r2SCAN+rVV10 predicts that initially bare tetragonal SrTiO3(001), TiO2-ended, after replacing 2.5 O per nm² by 2 Br each (1.21 nm² cell) (remark: a rebuilt layer, which a real surface needn't reach) has a vacuum level shift relative to the unmodified surface, referenced to the electrostatic potential deep in the slab of 1.50 eV. LDA on PBEsol geometries gives a random distribution of Ga on the Mo sublattice of Mo in Im-3m, cubic (12.0 per 100 lattice sites) a DOS at EF of 0.60 states/(eV atom). transition-state theory on RPBE//r2SCAN+rVV10 gives the reaction NH2* + H2O2 → OOH* + NH3 (surface group's replacement) on GaN(10-10) surface with one NH2 bonded to each topmost Ga atom and one H to each topmost N atom (0.99 nm² cell) (remark: not checked against measurements) a common logarithm of the rate coefficient in s⁻¹ for reaction from the adsorbed state at T = 300 °C of 3.1. r2SCAN meta-GGA gives SiC in P63mc (wurtzite structure, in tension along [10-10], other stresses relaxed) an energy relative to the unstrained structure at 1% tensile strain of 1.6 meV atom⁻¹, an energy relative to the unstrained structure at 2.5% tensile strain of 10.0 meV atom⁻¹, an energy relative to the unstrained structure at 5% tensile strain of 38.8 meV atom⁻¹, an energy relative to the unstrained structure at 7.5% tensile strain of 84.5 meV atom⁻¹, an energy relative to the unstrained structure at 10% tensile strain of 144.8 meV atom⁻¹ and an energy relative to the unstrained structure at 12.5% tensile strain of 217.1 meV atom⁻¹. r2SCAN ΔSCF on r2SCAN+rVV10 geometries gives a Ta atom (bonded to H and 5 Cl) of intact adsorbed TaCl5 on Si0.5Ge0.5(100)-(2×1) with the dangling bond of every dimer atom saturated by one H (coverage 0.82 per nm²) (remark: its lab check passed, but had no case like this; one random arrangement of the alloy; its calibration, in a metal, may not carry over; less sure, as electrons probably drifted into a level that the hole pulls down; less sure for a transition metal in a compound) a Ta 4f7/2 binding energy (referenced to the vacuum level of the adsorbate-free surface, calibrated to one measured line) of 31.50 eV. PBEsol on HSE06 geometries gives interstitial H (charge -1; 2.8 Å into the amorphous SiO2 from the Si/SiO2 interface at the channel's upper face; nearest its centre are H at 0.0 Å, Si at 1.4 Å and O at 2.1 Å) in a stack of ZrO2-on-SiO2 dielectric stack on the (001) surface of silicon (remark: atoms' shifts narrowly missed their lab check; one small model of the interface; atoms move off their sites) an initial-state Si 2p binding energy shift due to the defect, for a single atom 3.4 Å from the defect centre of -0.05 eV, an initial-state Zr 3d binding energy shift due to the defect, for a single atom 3.7 Å from the defect centre of -0.43 eV, an initial-state Si 2p binding energy shift due to the defect, for a single atom 3.7 Å from the defect centre of -0.13 eV and an initial-state O 1s binding energy shift due to the defect, for a single atom 3.9 Å from the defect centre of -0.06 eV. PBE0-D3(BJ)/SMD//B3LYP-D4 predicts that the SiH2(GeH3)-GeH3 + H2O2 reaction in water (Si–Ge bond oxidation, cluster model of SiGe) (6 further explicit waters, etchant at 1 mol/L, multistep oxidation) (remark: this method missed its lab check; a structure keeps a stray imaginary mode) has a ΔG(separated reactants → product complex) at 25 °C of -373.3 kJ mol⁻¹. r2SCAN+rVV10 on rev-vdW-DF2 geometries gives an ordered monolayer of the phosphonic acid C12H11O3P (R-PO(OH)2 → RPO3H* + H*, R = biphenyl-4-yl, H* on a surface anion) on bare AlN(10-10) surface (4.32 molecules per nm², 2 per cell) (remark: this kind of calculation missed its lab check; such changes were mostly too negative; protons moved, so the layer isn't quite the equation's product; the molecules pull a cation off the surface, and may etch it) a work function shift ΔΦ on coating (vacuum-level step, excluding band bending) of -1.42 eV. r2SCAN meta-GGA gives Sc diffusing along the (11-21)[1-100] STGB of hcp Ru (remark: this method missed its lab check) a relative energy of substitutional Sc, referenced to the most stable Sc state there of 0.00 eV and a relative energy of the substitutional Sc–vacancy pair on Ru sites, referenced to the most stable Sc state there of 1.35 eV. GGA-PBEsol gives in-plane migration of the substitutional Ti plus Al-site vacancy pair along the Σ3 (111)[1-10] symmetric tilt boundary of RhAl with the CsCl structure (remark: not checked against measurements) a ΔE_seg (reference: same defect in bulk RhAl, negative = segregation favored) of -1.23 eV. rev-vdW-DF2 gives the band of the bend of OH bonded to Si (mixed with the Si-O stretch of OH bonded to Si; the lower in wavenumber of 2 such; one mode per cell) at the reacting site before the step O-H* + O-Hf(C5H5)(NMe2)2* → (O)2Hf(C5H5)(NMe2)* + HNMe2 (earlier: HfCp(NMe2)3 binds at O-H and loses NMe2 as HNMe2) on amorphous SiO2 with a surface OH density of 4.1 nm⁻² (1.5 nm² cell) (remark: such values missed their lab check in r2SCAN+rVV10; one small patch, and a learned potential made the glass) a harmonic frequency ω of 1047 cm^-1. PBEsol ΔSCF on HSE06 geometries gives an O atom (bonded to 1 W at 1.78 Å and 1 Zn at 2.15 Å with an angle of 102°; bonded to the added W; 6.3 Å into the amorphous In3GaZn2O8 from the other interface) at W on In's site with added H (charge +3; spin moment 1 μB; 7.0 Å into the amorphous In3GaZn2O8 from the interface) in a stack of all-amorphous Al2O3-on-In3GaZn2O8 stack (remark: atoms' shifts narrowly missed their lab check; one small model of the interface; the mean of any spin-split line; includes a wider rearrangement of the stack) an O 1s binding energy shift relative to the average inside the defect-free amorphous In3GaZn2O8 of 1.08 eV.